First-principles data

- BiGaO3 (space group R-3): PBEsol (remark: doubtful: it relaxed to a cell whose proportions differ from the given one's by over 8%) directionally averaged hole effective mass (harmonic mean) 1.425 m_0, shear modulus (VRH average) 26.90 GPa, E_VRH 66.18 GPa, c11 176.6 GPa, c12 69.02 GPa